{"formula": "baddeleyite-type HfO₂", "case": "pair made of an interstitial N atom and an interstitial N atom, charge -1, spin 1/2, about Ci symmetry, nucleus: Hf with 7 O at 2.09 to 2.35 Å and 2 N at 2.12 to 2.82 Å, 2.12 Å from the atom with the most spin, mean of 2 alike", "xc": "HSE06", "remark": "hardly checked against measurements for such a metal; the orbital term is left out, and may be large; the isotropic part lacks core polarization", "isotropic ¹⁷⁷Hf hyperfine coupling a [MHz]": 106, "axial ¹⁷⁷Hf hyperfine coupling b (A∥ = a + 2b) [MHz]": 11.0}
{"formula": "HfZrO4", "sg": "Pc", "case": "C on O's site, polar orthorhombic phase, Hf and Zr in alternate (001) planes, charge +3, spin 1/2, on the O site with 2 Hf and 2 Zr at a mean 2.19 Å, about C1 symmetry, nucleus: Hf with 7 O at 2.04 to 2.27 Å, 4.8 Å from the atom with the most spin", "xc": "PBEsol on HSE06 geometries", "remark": "the isotropic part lacks core polarization", "isotropic ¹⁷⁷Hf hyperfine coupling a [MHz]": 15.2, "axial ¹⁷⁷Hf hyperfine coupling b (A∥ = a + 2b) [MHz]": 0.66}